Simulation summary

InGa2Al3P6 (space group No. 8)
functional: PW91
remark: doubtful: it includes the strain energy of another functional's geometry
energy relative to the composition-weighted average of GaAlP2 and InAlP2 in their R3m forms: -1.047 meV per atom

In2GaAl3P6 (space group Cm)
functional: PW91
remark: doubtful: it includes the strain energy of another functional's geometry
energy relative to the composition-weighted average of GaAlP2 and InAlP2 in their R3m forms: -0.744 meV per atom